Computed values

When LuRuIrGa2 in I-4m2 (on the lattice of LaRuIrGa2) is calculated with PBEsol+SOC, the DOS within ~0.2 eV of E_F is 0.380 states/eV per atom.
When Zn6S2Te3Se in P1 is calculated with r2SCAN, the enthalpy of formation is -0.7 eV per atom.
We ran r2SCAN0 on FeTaO4 in I-4m2 (-2.4% biaxial strain in the (001) plane) and found that its net magnetization is 0.0 μB per atom.
When Ir2CuAl4 in R-3m (+2.25% shear strain between [1-100] and [11-20]) is calculated with HISS, the computed energy gap is 0.0 eV.
When VSe2 in R3m is calculated with rVV10, the DOS within ~0.2 eV of E_F is 0.381 states/eV per atom, the mean magnitude of the group velocity on the Fermi surface is 1.507 10⁵ m/s, the DOS spin polarization near E_F is -60.94 % and the largest local spin magnetic moment μ_spin is 0.925 Bohr magnetons.
When ordered Mg0.5Zn0.5Se in R-3m (-3.6% biaxial strain in the (10-10) plane, other dimensions held) is calculated with LDA, the strain energy per atom is 31.89 meV/atom and the average in-plane normal stress (+ tensile, − compressive) is -8.132 GPa.
We ran r2SCAN on CaHg in Cmcm (remark: without LO-TO splitting) and found that its highest optical phonon frequency at Γ is 166 cm^-1.
When AuAgZnIn in F-43m is calculated with PBEsol, the atomic volume is 17 Å³/atom.
We ran PBEsol on half-Heusler TiCoSb (-1% uniaxial strain along [110]) and found that its frequency of the lowest Γ-point optical mode (negative values denote imaginary frequencies) is 237.4 cm^-1, its average κ_L at 300 K is 25.18 W/m-K and its κ_l,avg (300 K, no isotope scattering) is 25.78 W/m-K. Experimentally, unstrained TiCoSb (half-Heusler, F-43m) has a thermal conductivity of 8.07 W/(m K) (300 K, lattice part, electronic part subtracted by Wiedemann-Franz law).
We ran HISS+SOC on ordered GaTe0.25Se0.75 in Pm (remark: doubtful: it includes the strain energy of another functional's geometry) and found that its mixing energy relative to GaSe and GaTe in the R3m structure is 17.19 meV/atom.
We ran PBEsol on Cs2PbBrI3 in Immm (remark: without LO-TO splitting) and found that its highest optical phonon frequency at Γ is 108 cm^-1.
We ran PET-MAD-S 1.6 (machine-learned potential) on NaLiAgSb in F-43m and found that its speed of sound (longitudinal, polycrystalline) is 3.618 km/s, its shear sound speed (polycrystalline) is 2.064 km/s and its Debye temperature Θ_D from the average sound velocity is 251.3 K.
We ran SevenNet-l3i5 (machine-learned potential) on NiAsS in Pmn2_1 and found that its bulk modulus is 96 GPa.
We ran PET-OMat-S (machine-learned potential) on Li2AgAsS4 in I-42m and found that its bulk modulus is 36 GPa.
We ran PBEsol on LaPbSbO6 in P312 (+1% biaxial strain in the (11-20) plane) (remark: without LO-TO splitting) and found that its highest optical phonon frequency at Γ is 629 cm^-1.
We ran r2SCAN on Ag2GaSn in P4/mmm and found that its DOS within ~0.2 eV of E_F is 0.304 states/eV per atom, its mean magnitude of the group velocity on the Fermi surface is 12.38 10⁵ m/s, its intraband plasma frequency ω_p (isotropic average) is 8.917 eV, its in-plane Drude plasma frequency is 9.219 eV, its Drude plasma energy ħω_p along the c axis is 8.281 eV and its ρ × λ (directional average) is 8.698 10⁻¹⁶ Ω m².
We ran r2SCAN+SOC on Zr3TiBi2P2 in P3m1 and found that its enthalpy of formation is -1.0 eV per atom.
When NaBaZr2O6 in P4/mmm is calculated with LDA, the DOS within ~0.2 eV of E_F is 0.610 states/eV per atom.
When Sr2YAgSe4 in P2/m is calculated with MS0, the orientationally averaged effective hole mass (harmonic average) is 0.542 m_0.
We ran HSE06+D3(BJ) on InGa3TeSe3 in Cm and found that its bulk modulus is 33 GPa.
We ran SevenNet-0 (machine-learned potential) on Ir6PbGe5 in R32 and found that its enthalpy of formation is -0.2 eV per atom.
When KAg2PTe4 in I-42m is calculated with WC, the atomic volume is 31 Å³/atom.
We ran PBEsol on Y2S2Te in P-3m1 (remark: without LO-TO splitting) and found that its highest optical phonon frequency at Γ is 290 cm^-1.
We ran r2SCAN+D3(BJ) on AlSBr in C2/m and found that its atomic volume is 26 Å³/atom.
We ran LDA on Nb3Te2 in I4/mmm (+1% biaxial strain in the (001) plane) and found that its DOS within ~0.2 eV of E_F is 0.539 states/eV per atom.
We ran rigid-ion Morse (force field) on wurtzite ZnO in P63mc and found that its frequency of the lowest Γ-point optical mode (negative values denote imaginary frequencies) is 111.0 cm^-1.
We ran PBEsol on Ca2NI in P63/mmc (+3% biaxial strain in the (10-10) plane) and found that its atomic volume is 23 Å³/atom.
When B2S2O9 in C2 is calculated with HISS, the computed E_g^dir is 10.60 eV.
We ran r2SCAN on MgSc3Ag2 in P4/mmm and found that its frequency of the lowest Γ-point optical mode (negative values denote imaginary frequencies) is 73.68 cm^-1.
We ran HISS on ZrHf2SSe5 in P3m1 and found that its computed E_g^dir is 2.254 eV.
When Ti2PtCuAl2 in P-6m2 is calculated with MACE-MPA-0 (machine-learned potential), the enthalpy of formation is -0.6 eV per atom.
We ran r2SCAN+rVV10 on CuAgCd2Ga2Se6 in P1 (remark: doubtful: the gap is so narrow that the bands may be crossed or inverted) and found that its computed energy gap is 0.1 eV.